Crystal & Symmetry & Functional & Density [g/cm³] & Mean distance to the nearest neighbour [Å] & Lattice constant a [Å] & Lattice constant b [Å] & Lattice constant c [Å] & Β of the conventional cell [°] \\
\hline
Li₂AgH₃ & #12 & DFT (PBE) & 3.805 & 2.060 & 5.123 & 8.839 & 5.110 & 109.7 \\